Simulation summary

Compound  Symmetry  Case  Theory  Remark  Result
monoclinic ordered Zr0.5Ti0.5GeSi  No. 5  -  rSCAN  -  density of states within about 0.2 eV of the Fermi level 0.338 states/eV per atom
cubic Hf3ZrCN3  No. 221  -  PBEsol  -  Poisson's ratio (Hill average) 0.231; longitudinal speed of sound in a polycrystal 6.568 km/s; transverse speed of sound in a polycrystal 3.886 km/s; elastic Debye temperature 565.1 K
NbAu2Zn3  P4/mmm  -  PBEsol  -  bulk modulus 150 GPa
cubic Zn7P  No. 225  -  MN15-L  -  density of states within about 0.2 eV of the Fermi level 0.301 states/eV per atom
rhombohedral MoS2  -  at 4 GPa  LDA  -  lowest optical phonon at the zone centre (negative if imaginary) 300.3 cm⁻¹
rhombohedral Cs2K2ZnP2  No. 166  -  r2SCAN  without LO-TO splitting  top optical phonon 414 cm⁻¹
MgAg2SnTe4  I-4  +2.4% uniaxial strain along [100]  r2SCAN  without LO-TO splitting  top optical phonon 248 cm⁻¹
monoclinic Sr2ZnAsBi  No. 11  -  r2SCAN  without LO-TO splitting  top optical phonon 264 cm⁻¹
tetragonal BeCN2  No. 119  +1.5% biaxial strain in the (001) plane  PBEsol on HSE06 bands + SOC  -  electron mobility at 300 K (mean over directions) 110.6 cm²/(V s); electron mobility at 300 K (in the strained plane, on average) 47.37 cm²/(V s); electron mobility at 300 K (normal to the strained plane) 237.1 cm²/(V s); hole mobility at 300 K (mean over directions) 111.7 cm²/(V s); hole mobility at 300 K (in the strained plane, on average) 57.01 cm²/(V s); hole mobility at 300 K (normal to the strained plane) 221.0 cm²/(V s)
AgCd2GaO4  I-42m  -  r2SCAN  without LO-TO splitting  top optical phonon 645 cm⁻¹
trigonal BaAlSb2O8  No. 164  -  LDA  -  density of states within about 0.4 eV of the Fermi level 0.778 states/eV per atom
rhombohedral NaSc2BiO6  No. 146  -  optPBE-vdW  doubtful  hole mass (harmonic mean over directions) 5.459 m_e
hexagonal LiCuS  No. 187  -  PBEsol  -  lowest optical phonon at the zone centre (negative if imaginary) 129.7 cm⁻¹
TaMo4  I4/mmm  -  r2SCAN  -  resistivity times mean free path, ρλ (along c) 10.64 10⁻¹⁶ Ω m²
monoclinic RbSbO2  No. 15  -  r2SCAN+D4  without LO-TO splitting  top optical phonon 620 cm⁻¹
rhombohedral SrCdSn2O6  No. 146  -  r2SCAN  -  energy of formation -2.1 eV per atom